Ba3NiO4 (R-3c) by r²SCAN+rVV10 -> calculated width of the largest electronic gap close to EF 1.121 eV, calculated occupied-unoccupied gap 1.121 eV
Mg2CrCo3S8 (R-3m), neutral S-on-Mg antisite, 28-atom cell, from the pure elements by DFT-PBEsol (remark: not the ground state) -> ΔEf 3.40 eV
W2Ru3Ir3 (P-6m2), substitutional Mo on the W site (site 1 of 2), sublattice concentration 1/6 by r²SCAN+rVV10 -> electronic density of states near the Fermi level (within about 0.4 eV) 0.525 states/eV per atom
(11-20) Ti2CSb surface (R-3m), 6.4 Å slab by LDA (VWN) (remark: doubtful: it includes the strain energy of another functional's geometry) -> specific surface energy 2.06 J m-2
(110) Mn2FeGa surface (Fm-3m), 4.1 Å slab by HSE12 (remark: doubtful: it includes the strain energy of another functional's geometry) -> specific surface energy 1.15 J m-2
Na5H4F (R-3m), neutral Na interstitial, 30-atom simulation cell by SCAN+rVV10 (remark: doubtful: the moment doesn't fit the electron count, so bands are partly filled on this k-mesh) -> total magnetic moment per cell 0.507 μB, largest atomic spin magnetic moment 0.039 μB
(100) Zn2Cr3O8 surface (C2/m), 9.5 Å slab by rMS-RPBEl -> conduction band minimum below the vacuum level 5.10 eV
Sc4N2Te3 (Pnma), P substituting for Te (4-fold site), 1 in 12 by DFT-r2SCAN -> cell length a 6.822 angstrom, b 11.12 angstrom, lattice parameter c 10.54 angstrom, avg. dopant–NN distance (4 neighbors) 2.738 angstrom, change in average atomic volume -1.949 %